## PbZnS2 [P-6m2]
r2SCAN+rVV10 results
remark: doubtful
average electron effective mass: 0.91 mₑ

## InScSe3 [Cm]
r2SCAN+rVV10 results
average electron effective mass: 0.18 mₑ

## HfCl4 [P2/c], uniaxial strain ∥ [001]: +1%
GLLB-SC results
average electron effective mass: 2.55 mₑ

## BaO [P4/nmm]
PBEsol+D3(BJ) results
average electron effective mass: 0.74 mₑ
experiment: BaO (phase not stated): electron mass = 0.86 m_e (500 to 700 K, polaron, Hall mobility)

## Zn5Mg3O8 [Cm]
LDA results
average electron effective mass: 0.22 mₑ

## TiWO5 [Pm], +2% biaxial strain in the (001) plane, other dimensions held
optB88-vdW results
average electron effective mass: 0.79 mₑ

## BaPO3 [P21/c], uniaxial strain ∥ [100]: +3%
PBEsol results
remark: doubtful
average electron effective mass: 1.47 mₑ

## In2Sc5N7 [R-3m]
LDA results
average electron effective mass: 0.48 mₑ

## Zn2CdMgO4 [P1]
r2SCAN results
average electron effective mass: 0.24 mₑ

## NbCo3Li2O8 [R-3m]
PBE results
average electron effective mass: 1.38 mₑ

## Cu3TeS3Cl [R3m], under biaxial strain of +1% in the (11-20) plane
LDA results
average electron effective mass: 0.34 mₑ

## SnPbCs2I6 [P4/mmm]
PBE results
average electron effective mass: 0.15 mₑ

## HfGeO4 [R-3m], with the lattice vectors of HfZrO4
PBEsol results
average electron effective mass: 0.30 mₑ

## MgHf2O5 [Cmcm], +1.5% uniaxial strain along [001]
PBEsol results
average electron effective mass: 0.47 mₑ

## polar orthorhombic ZrO2, under biaxial strain of +1% in the (100) plane
PBEsol results
remark: doubtful
average electron effective mass: 1.66 mₑ

## GaInS2 [P-3m1]
LDA results
average electron effective mass: 0.14 mₑ

## vacancy-ordered double perovskite PbCs2Cl6, uniaxial strain ∥ [111]: +2.25%
RPBE results
average electron effective mass: 0.70 mₑ

## berlinite (AlPO4) [P3221]
rSCAN results
average electron effective mass: 0.51 mₑ

## Na2H2BiI [Pm]
PBE results
average electron effective mass: 0.15 mₑ

## Al3GaZn2O8 [Cm]
LDA results
average electron effective mass: 0.31 mₑ

## Ti3SiO8 [C2/m]
r2SCAN results
remark: doubtful
average electron effective mass: 0.96 mₑ

## 21R-SiC [R3m], under biaxial strain of +2% in the (0001) plane
RPBE results
average electron effective mass: 0.43 mₑ
experiment: unstrained SiC (alpha, wurtzite, P63mc): electron mass = 0.6 m_e (300 K)

## SiGeO4 [P21/c]
r2SCAN results
average electron effective mass: 0.38 mₑ

## Al7P4As3 [R3m]
PBE results
average electron effective mass: 0.33 mₑ

## ZrSi2O6 [C222]
PBEsol results
average electron effective mass: 0.62 mₑ

## InSc2Y3N6 [P2/m], uniaxial strain ∥ [100]: -1.5%
PBEsol results
average electron effective mass: 0.25 mₑ

## NaCa2LaTi4O12 [P-42m]
r2SCAN results
average electron effective mass: 0.72 mₑ

## Mo4SSe7 [Cm]
PBE+D3(BJ) results
remark: doubtful
average electron effective mass: 0.53 mₑ

## TiHfPb2O6 [Pmm2]
RPBE results
remark: doubtful
average electron effective mass: 1.18 mₑ

## CuThAgS3 [Cmcm], with the lattice vectors of KThCuS3
r2SCAN+D4+SOC results
average electron effective mass: 1.12 mₑ

## HgMnRbCsF6 [P4/nmm]
LDA+U results
remark: doubtful
average electron effective mass: 1.39 mₑ

## NbTaLu2O8 [P2]
r2SCAN results
average electron effective mass: 3.53 mₑ